Simulation summary

crystal & space group & case & theory & distance between the Ga-N neighbours that the load stretches most (at 0% shear strain) [Å] & distance between the Ga-N neighbours that the load stretches most (at 1.4% shear strain) [Å] & distance between the Ga-N neighbours that the load stretches most (at 3.5% shear strain) [Å] & distance between the Ga-N neighbours that the load stretches most (at 7% shear strain) [Å] & distance between the Ga-N neighbours that the load stretches most (at 10.5% shear strain) [Å] & distance between the Ga-N neighbours that the load stretches most (at 14% shear strain) [Å] \\
\hline
GaN & F$\bar{4}$3m & (111)[1$\bar{1}$0] shear loading, all other σ$_{ij}$ = 0 & r2SCAN meta-GGA & 1.950 & 1.951 & 1.951 & 1.954 & 1.957 & 1.962 \\